Computed values

| Crystal | Space group | Case | Functional | Remark | Result |
|---|---|---|---|---|---|
| NbSi2 | P6222 | point defect La_Nb, element-rich limits at μ_i = μ_i(pure element) or where a vacancy formation energy reaches zero, other compounds neglected | RPBE on r2SCAN geometries | not checked against measurements | solution energy of La under Nb-rich conditions, relative to bulk La 4.00 eV; solution energy of La under Si-rich conditions, relative to bulk La 2.42 eV |
| amorphous In-Ga-Zn-O (In:Ga:Zn = 1:3:6) | - | O atom (of a hydroxyl; neighbours Zn at 2.05 Å (which has 4 O), Zn at 2.06 Å (4 O), Zn at 2.09 Å (4 O); H at 1.005 Å; 1.0 Å from the defect) at interstitial H (charge +1; as a hydroxyl; nearest metals Zn at 2.3 Å, Zn at 2.4 Å, Zn at 2.8 Å, Zn at 2.9 Å and In at 2.9 Å) | r2SCAN with half a core hole | such values missed their lab check; a learned potential made the glass | oxygen K-edge absorption threshold shift ΔE relative to the same atom in the absence of the defect 1.78 eV; O K-edge NEXAFS centroid shift referenced to the same atom without the defect 1.38 eV |
| GaAs | - | nearest-neighbor Cu_Ga–Si_As pair, ground-state configuration in each charge state | DD-r2SCAN | - | defect relaxation volume in charge state -1 at E_F = E_VBM -7.0 Å³; ΔV_rel (q = -1, E_F = E_C) -25.3 Å³; linear strain dependence of the formation energy under in-plane biaxial tension on (001), defect charge -1, Fermi level pinned at the valence band edge 38 meV/%; strain derivative of the defect formation energy for uniaxial stress along [110] (tensile strain positive), charge state -1, E_F at the VBM, minimum over defect orientations -27 meV/%; formation energy change per unit tensile strain under [110] uniaxial stress, highest value over orientations, q = -1, E_F at the valence band maximum 64 meV/% |
| F-Si(100) surface (2×1, 1 F on each dimer atom) | - | etch step Br2(g) → Br (on a further Si) + Br (on a further Si), with the surface's Si-Si parted (the first reaction of Br2 near the Si-Si back bond of (*Si)SiF3; once the site has reacted with 2 F2), cell area 1.18 nm² | r2SCAN+rVV10 | - | difference in outward supercell dipole between the transition state and the starting surface (TS minus surface) 0.08 e Å; shift in the cell's outward dipole moment in the adsorbed-product state, referenced to the surface before the step 0.20 e Å |
| Mg_Ga with added H near the a-SiO2/a-InGaZnO4 interface | - | z = 2.7 Å into amorphous InGaZnO4, with z = 0 at interface 1 | hybrid DFT (HSE06) | one site in one model | spin-only total magnetic moment of the supercell, charge state 0 0.00 Bohr magnetons |
| the gas-phase dissociative electron attachment e⁻ + MoO2Cl2(thf) → MoO2Cl(thf) + Cl⁻ | - | thf: tetrahydrofuran | B2GP-PLYP-D3(BJ)//ωB97X-D3(BJ) | not checked against measurements | thermochemical threshold at 0 K 0.11 eV |
| atomic F adsorbed on Al-terminated D023-ZrAl3(110) | - | - | optB88-vdW//rev-vdW-DF2 | the same calculation in rev-vdW-DF2 missed its lab check | energy of adsorption (negative = exothermic) -5.78 eV; formation energy relative to HF(g) and H2(g) -1.98 eV |
| cubic Y2O3 | Ia-3 | point defect Vac_Y, Y site with O coordination number 6 and average bond distance 2.28 Å, supercell moment 1 μB for charge 0, 0 μB for charge -1 | HSE06 + one-dimensional multiphonon theory | one charge is never the lowest (negative U); the host also self-traps holes; from an extrapolated curve; near or past the s-wave limit, so it only shows fast capture; such values missed their lab check badly, and real capture can be far faster | hole-capture cross section of the -1 charge state at room temperature, direct multiphonon process 1.1e-14 cm²; hole-capture cross section of the -1 charge state at 150 K, direct multiphonon process 1.4e-14 cm²; hole-capture cross section of the -1 charge state at 450 K, direct multiphonon process 1.1e-14 cm²; C_p (300 K, direct multiphonon capture, defect charge q = -1 before capture) 7.7e-08 cm³/s; thermal activation energy of σ_p near 300 K, hole capture by the defect in charge state -1 0.00 eV |
| TS1 of aqueous Si-Ge oxidation by H2O2 in the SiGe cluster model Si(GeH3)(OH)2-GeH3 | - | 4 further explicit waters, etchant at 1 mol/L, multistep oxidation; at this point: Si-O forms and H transfer | B3LYP-D4/C-PCM | - | Si–Ge distance to the leaving group 2.411 Å; magnitude of the imaginary frequency ν‡ 507 cm-1; incipient Si–O bond length 1.987 Å; angle between the forming bond and the leaving-group bond 84 degrees |
| bare Ru(0001) | - | band of the symmetric C-H stretch of CH3 bonded to three Ru (one mode per cell) at the reacting site after the step OMe* → O* + CH3* (earlier: OMe is adsorbed alone), 1.0 nm² cell | rev-vdW-DF2 | not checked against measurements; the product may have lower forms | I_IR per cell (E ⊥ surface) 0.1 km/mol |
| the reaction NH2* → NH* + H* on Si-terminated HfSi(210) (axes b < c < a) | - | - | RPBE//rev-vdW-DF2 | not checked against measurements | reaction energy with each species adsorbed separately -0.35 eV |
| gaseous Co(MeCp)H | - | name: hydrido(methylcyclopentadienyl)cobalt | G0W0@ωB97X-D3(BJ)//ωB97X-D3(BJ) | not checked against measurements | IE of occupied level 13, numbered from the top with degenerate levels merged 12.7 eV; IE of occupied level 14, numbered from the top with degenerate levels merged 12.9 eV; IE of occupied level 15, numbered from the top with degenerate levels merged 13.0 eV; IE of occupied level 16, numbered from the top with degenerate levels merged 13.3 eV; IE of occupied level 17, numbered from the top with degenerate levels merged 13.4 eV; IE of occupied level 18, numbered from the top with degenerate levels merged 13.6 eV |
| CuAu-ordered GaAlAs2 | P-4m2 | Ni on Ga's site, an ordered alloy | r2SCAN with HSE06 band edges | this method missed its lab check on levels | zero-phonon line (ZPL) for electron capture at q = 0 1.18 eV; Franck–Condon shift for electron capture at charge 0 0.17 eV; mean phonon energy E_ph for capture of an electron by the 0 charge state 28 meV; lower limit on the Huang–Rhys factor for electron capture by a center of charge 0 5.9; classical electron capture barrier ΔE_b (initial charge 0) 1.55 eV; FWHM at room temperature of the luminescence from electron capture by a centre of charge 0 0.23 eV |
| amorphous In-Ga-Zn-O (In:Ga:Zn = 3:2:1) | - | H atom (neighbours Zn at 1.71 Å (which has 3 O), In at 1.86 Å (4 O); nearest O at 2.67 and 2.78 Å) at interstitial H (charge -1; as H on metal; nearest metals Zn at 1.7 Å, In at 1.8 Å, In at 2.6 Å, In at 3.3 Å and Ga at 3.7 Å) | LAK on r2SCAN geometries | such values missed their lab check, which had only other elements; a learned potential made the glass; usually not the lowest form at this charge | nuclear quadrupole coupling constant C_Q of ²H 0.069 MHz; quadrupolar asymmetry 0.29 |
| AlN | - | nearest-neighbor Ge_Al–N_i pair, charge +1, spin 1/2, about Cs symmetry, nucleus: Al with 4 N at 1.86 to 1.88 Å, 1.88 Å from the atom with the most spin | DD-PBE0 on HSE06 geometries | the isotropic part lacks core polarization | ²⁷Al Fermi contact coupling A_iso -17.0 MHz; ²⁷Al dipolar hyperfine coupling b (A_∥ = a_iso + 2b) -0.42 MHz |
| ZnF2(101) | - | reaction Zn(acac)* + F* + Hacac(g) → Zn(acac)2* + HF(g) at a top Zn atom (originally bonded to 5 F), 1.32 nm² supercell | rev-vdW-DF2//r2SCAN+rVV10 | not checked against measurements; a state may be metastable | reaction energy for uptake of the ligand -0.08 eV |
| amorphous In-Ga oxide (In:Ga = 1:1) | - | O atom (bonded to 3 In; 3.03 Å from the defect) at an O vacancy (charge 0; the missing O was bonded to 2 In and 2 Ga; nearest metals In at 2.0 Å, Ga at 2.0 Å, Ga at 2.4 Å, In at 2.9 Å and In at 3.4 Å) | LAK on r2SCAN geometries | such values missed their lab check; a learned potential made the glass | ¹⁷O quadrupole coupling C_Q (eQV_zz/h) 4.02 MHz |
| GaSb:Mg (F-43m, N_Mg = 2.7×10²⁰ cm⁻³, 1.56% of Ga sites) | - | periodic doping, neutral charge state, lattice vectors held at pristine r2SCAN+rVV10 values, SOC off | LAK on r2SCAN geometries | not checked against measurements | free-hole-to-acceptor ratio p/N_A 1 |
| YAG (Y3Al5O12) | - | point defect Sc_Y | DFT (r2SCAN) | - | nearest-neighbour Sc–O distance, charge state +1 2.15 Å; Sc off-site displacement, q = +1 0.32 Å; nearest-neighbour Sc–O distance, charge state -1 2.29 Å; Sc off-site displacement, q = -1 0.01 Å |
| B3-type AlN with cation-site occupancies of 8.33% Mg and 4.17% V | - | zero stress, one Al42Mg4V2N48 special quasirandom structure (SQS) | r2SCAN+rVV10 | not checked against measurements | energy difference from the wurtzite phase, E − E_wurtzite 91.2 meV per formula unit |
| HfO2 | Pca21 | nearest-neighbor N_O–Sc_Hf pair, charge +3, spin 1/2, on the O site with 3 Hf at a mean 2.10 Å, about C1 symmetry, nucleus: O with 4 Hf at 2.12 to 2.28 Å, 2.51 Å from the atom with the most spin | DD-PBE0 on HSE06 geometries | the electron may be partly the host's own | isotropic ¹⁷O hyperfine constant A_iso -4.62 MHz; anisotropic part b of the ¹⁷O hyperfine interaction (A∥ = a_iso + 2b) -3.30 MHz; ¹⁷O quadrupolar coupling constant C_Q -1.45 MHz; local spin population from Voronoi analysis 0.018 electrons |
| rutile SnO2 | - | nearest-neighbor Al_Sn–Al_Sn pair, charge -1, spin 1/2, about Cs symmetry, nucleus: Sn with 6 O at 2.05 to 2.11 Å, 3.55 Å from the atom with the most spin | r2SCAN on HSE06 geometries | - | local spin population from Voronoi analysis -0.001 electrons |
| clean Cu(100) surface | - | band of the Mo-O stretch of O bonded to two Cu and Mo (one mode per cell) at the reacting site after the step MoO2Cl2 → MoO2Cl* + Cl*, 1.0 nm² surface cell | rev-vdW-DF2 | the product may have lower forms | average bond length for the stretching mode 1.794 Å |
| (O2)_i in a-InZnO (In:Zn = 1:1) | - | at a site beside a void where it rests at charge 0 as a triplet O2 molecule, with O bonded to Zn at 2.30 Å, In at 2.46 Å, and O bonded to Zn at 2.47 Å, Fermi level at the conduction band minimum, against O2 gas | HSE06 (relaxed in HSE06) | a learned potential made the glass; not checked against measurements, and a related check on crystals missed; without dispersion; one site in one model | energy of formation for charge state -1 1.29 eV |